{"compound": "rhombohedral Ba3Sc4O9", "space_group": "R-3, rhombohedral", "method": "MACE-MPA-0 (machine-learned potential)", "bulk modulus B [GPa]": 120}
{"compound": "cubic Ti2PdAg", "space_group": "Fm-3m, cubic", "method": "r²SCAN+SOC", "total magnetic moment per atom [μB per atom]": 0.59}
{"compound": "tetragonal RuAgCo2Al4", "space_group": "I4/mmm, tetragonal", "method": "HSE12s", "calculated Eg [eV]": 0.00}
{"compound": "TiWNiAl5", "space_group": "P2", "system": "+1.5% uniaxial strain along [010]", "method": "r2SCAN", "volume [Å³ per atom]": 14.7}
{"compound": "purple plague (AuAl2)", "method": "AM05", "N(E) within ~0.2 eV of EF [states/eV per atom]": 0.301, "mean Fermi velocity ⟨vF⟩ [10⁵ m/s]": 11.05}
{"compound": "orthorhombic Sr2Fe3O5", "space_group": "Cmmm, orthorhombic", "method": "r2SCAN", "formation energy [eV atom⁻¹]": -2.03}
{"compound": "Ca5Ga4Ge", "space_group": "P4/mmm", "system": "on the lattice of Ca5Ga4Sn", "method": "PBEsol", "N(E) within ~0.2 eV of EF [states/eV per atom]": 0.457}
{"compound": "Ta3ReS8", "space_group": "P-6m2", "method": "TPSS", "N(E) within ~0.4 eV of EF [states/eV per atom]": 0.598}
{"compound": "orthorhombic LaZnGa", "space_group": "Ima2, orthorhombic", "method": "r2SCAN", "crystal density [g/cm^3]": 6.731, "average distance from each atom to its closest neighbor [Å]": 2.793, "a-axis length [Å]": 4.635, "lattice parameter b [Å]": 7.591, "c-axis length [Å]": 7.685, "closest interatomic contact involving gallium [Å]": 2.623}
{"compound": "BaAl4", "space_group": "I4/mmm", "system": "-0.75% biaxial strain in the (001) plane", "method": "PBEsol+D3", "N(E) within ~0.2 eV of EF [states/eV per atom]": 0.257, "strain energy [meV atom⁻¹]": 0.784, "mean in-plane stress (negative in compression) [GPa]": -0.780}
{"compound": "rhombohedral CaRhF6", "space_group": "R-3m, rhombohedral", "method": "SevenNet-0 (machine-learned potential)", "remark": "without LO-TO splitting", "highest-frequency Γ mode without LO–TO splitting [1/cm]": 601}
{"compound": "BaLa2SnO6", "space_group": "R-3", "method": "WC", "wavenumber of the lowest-lying optical phonon at the Brillouin zone centre (negative if imaginary) [1/cm]": 82.01}
{"compound": "Sc4ZrCd5", "space_group": "P4/mmm", "method": "BEEF-vdW", "formation energy [eV atom⁻¹]": -0.20}
{"compound": "trigonal TaMo4Ni", "space_group": "P3m1, trigonal", "method": "EAM (force field)", "wavenumber of the lowest-lying optical phonon at the Brillouin zone centre (negative if imaginary) [1/cm]": 23.45}
{"compound": "LaCu6As2", "space_group": "P4/mmm", "method": "AM05", "remark": "doubtful: it includes the strain energy of another functional's geometry", "formation energy [eV atom⁻¹]": -0.34}
{"compound": "rhombohedral SrLa2SnO6", "space_group": "R3, rhombohedral", "system": "-1% (0001) biaxial strain", "method": "r2SCAN", "volume [Å³ per atom]": 15.7}
{"compound": "Ta5Sb", "space_group": "P-62m", "method": "AM05", "N(E) within ~0.2 eV of EF [states/eV per atom]": 0.955}
{"compound": "KBaBi", "space_group": "F-43m", "method": "AFQMC", "E_coh [eV atom⁻¹]": 2.639}
{"compound": "tetragonal MnFe5Al4", "space_group": "P4/mmm, tetragonal", "method": "PBEsol", "remark": "doubtful", "formation energy [eV atom⁻¹]": -0.29}
{"compound": "MgB4", "space_group": "Pnma", "system": "+1.2% biaxial strain in the (001) plane", "method": "MS-PBEl", "electron effective mass [mₑ]": 0.45}
{"compound": "rhombohedral RbBrF2", "space_group": "R-3m, rhombohedral", "method": "RS-DDH", "calculated Eg [eV]": 7.25}
{"compound": "rhombohedral SnB2MoO6", "space_group": "R-3, rhombohedral", "method": "MACE-MPA-0 (machine-learned potential)", "bulk modulus B [GPa]": 83}
{"compound": "GeSi5", "space_group": "P3m1", "method": "PET-OMat-S (machine-learned potential)", "formation energy [eV atom⁻¹]": 0.02}
{"compound": "TiNi4Pt", "space_group": "F-43m", "system": "at 10 GPa", "method": "r2SCAN", "optical reflectivity at a wavelength of 589 nm [%]": 65.20, "real refractive index (589 nm)": 3.328, "extinction coefficient at 589 nm": 4.418, "real refractive index (193 nm)": 1.011, "extinction coefficient at 193 nm": 2.071}